Calculations on an In atom (neighbours O at 2.09, 2.14, 2.15, 2.19, 2.25 and 2.36 Å; nearest metal Ga at 2.97 Å; 5.24 Å from the defect) at an O vacancy holding one H (charge 0; as H on metal; the missing O was bonded to 1 In and 2 Zn; nearest metals Zn at 1.6 Å, Zn at 2.0 Å, In at 2.1 Å, Zn at 3.8 Å and In at 4.0 Å) in low-density a-InGaZnO4 model with ρ = 5.24 g·cm⁻³ with HSE06 on r²SCAN geometries (remark: a learned potential made the glass; it may ionize in a larger cell; this form is never the stable one in HSE06) yield a local s spin magnetization inside the PAW sphere of 0.009 electrons, an on-site p spin magnetisation within the PAW radius of 0.003 electrons and a d component of the site-projected spin magnetisation (PAW sphere) of 0.001 electrons.
Calculations on an In atom (neighbours O at 2.13, 2.17, 2.19, 2.29, 2.35 and 2.44 Å; nearest metal Zn at 3.07 Å; 3.6 Å from the defect) at an O vacancy holding one H (charge 0; as H on metal; the missing O was bonded to 1 In, 1 Ga and 2 Zn; nearest metals Zn at 1.8 Å, Ga at 1.9 Å, Zn at 2.1 Å, In at 2.6 Å and Zn at 3.3 Å) in a-In–Ga–Zn–O with cation ratio In:Ga:Zn = 4:2:3 with LAK on r²SCAN geometries (remark: a learned potential made the glass; it may ionize in a larger cell; this form is never the stable one in HSE06) yield a local s spin magnetization inside the PAW sphere of 0.005 electrons, an on-site p spin magnetisation within the PAW radius of -0.001 electrons and a d component of the site-projected spin magnetisation (PAW sphere) of 0.000 electrons.
With DFT-r2SCAN, we obtain for an O atom (neighbours Ga at 1.81 Å (which has 4 O), Ga at 1.86 Å (3 O), Zn at 1.98 Å (4 O); 3.56 Å from the defect) at an O vacancy holding one H (charge 0; as H on metal; the missing O was bonded to 1 Ga and 3 Zn; nearest metals Zn at 1.6 Å, Ga at 1.9 Å, Zn at 2.3 Å, Zn at 2.3 Å and Ga at 3.2 Å) in amorphous gallium zinc oxide with an atomic Ga:Zn ratio of 1:5 (remark: a learned potential made the glass; it may ionize in a larger cell; this form is never the stable one in HSE06) a local s spin magnetization inside the PAW sphere of 0.007 electrons and an on-site p spin magnetisation within the PAW radius of 0.046 electrons.
Calculations on an O atom (neighbours Ga at 1.86 Å (which has 4 O), Ga at 1.90 Å (3 O), In at 2.25 Å (6 O); 2.49 Å from the defect) at an O vacancy with one H 3.0 Å away (charge 0; as a hydroxyl; the missing O was bonded to 1 In and 2 Ga; the metals nearest to the vacant site are Ga at 1.4 Å, In at 1.7 Å, Ga at 1.7 Å, Ga at 3.3 Å and Ga at 3.4 Å) in amorphous In-Ga-Zn oxide (In:Ga:Zn = 1:4:1) with HSE06 on r²SCAN geometries (remark: a learned potential made the glass; it may ionize in a larger cell) yield a local s spin magnetization inside the PAW sphere of 0.005 electrons and an on-site p spin magnetisation within the PAW radius of 0.022 electrons.